Simulation summary

## Sr6AsN2Cl3 (space group C2/m)
HSE06 hybrid DFT results
theoretical smallest direct gap: 2.51 eV
theoretical Eg^SOC: 2.50 eV

## Na2CeCrF8 (space group P-1)
r²SCAN+U results
theoretical smallest direct gap: 1.59 eV

## Li4CeO4 (space group Cmcm)
HSE06 hybrid DFT results
theoretical smallest direct gap: 3.70 eV
theoretical Eg^SOC: 3.62 eV
theoretical direct gap Eg,dir with spin-orbit coupling included: 3.62 eV

## AgZnCo2F8 (space group Cmmm)
HSE06 hybrid DFT results
theoretical smallest direct gap: 1.25 eV

## RbTlPaBr6 (space group P-31c)
HSE06 hybrid DFT results
theoretical smallest direct gap: 3.28 eV

## KCeNpS4 (space group Imma)
HSE06 hybrid DFT results
theoretical smallest direct gap: 2.11 eV

## KGaGeO4 (space group P31c)
HSE06 hybrid DFT results
theoretical smallest direct gap: 5.12 eV
theoretical Eg^SOC: 5.11 eV

## Pm5Re2O12 (space group C2/m)
HSE06 hybrid DFT results
remark: 4f levels left out
theoretical smallest direct gap: 1.31 eV

## Ba3Ga2HfO8 (space group P-3m1)
HSE06 hybrid DFT results
theoretical smallest direct gap: 5.47 eV
theoretical Eg^SOC: 5.43 eV
theoretical direct gap Eg,dir with spin-orbit coupling included: 5.44 eV

## PbBiO(PO4) (space group P-1)
GW (G₀W₀@r²SCAN) results
theoretical smallest direct gap: 5.60 eV
quasiparticle residue at the top of the valence band: 0.78
renormalisation factor Z at the conduction-band minimum: 0.84
theoretical Eg^SOC: 5.09 eV
theoretical direct gap Eg,dir with spin-orbit coupling included: 5.23 eV

## Au2GaAlSe4 (space group I-4)
HSE06 hybrid DFT results
theoretical smallest direct gap: 0.73 eV
theoretical Eg^SOC: 0.67 eV
theoretical direct gap Eg,dir with spin-orbit coupling included: 0.67 eV

## HfZrRh2Sb2 (space group R3m)
HSE06 hybrid DFT results
theoretical smallest direct gap: 2.09 eV
theoretical Eg^SOC: 1.46 eV
theoretical direct gap Eg,dir with spin-orbit coupling included: 2.07 eV

## Na3HoTm2S6 (space group C2/m)
HSE06 hybrid DFT results
remark: 4f levels left out
theoretical smallest direct gap: 3.68 eV

## CdFeTi(PO4)3 (space group R3c)
r²SCAN+U results
theoretical smallest direct gap: 2.91 eV

## YbBiO2I (space group P21/m)
HSE06 hybrid DFT results
theoretical smallest direct gap: 1.21 eV
theoretical Eg^SOC: 0.55 eV
theoretical direct gap Eg,dir with spin-orbit coupling included: 0.55 eV

## Mg6SiO8 (space group Fm-3m)
GW (G₀W₀@r²SCAN) results
theoretical smallest direct gap: 8.45 eV
quasiparticle residue at the top of the valence band: 0.82
renormalisation factor Z at the conduction-band minimum: 0.87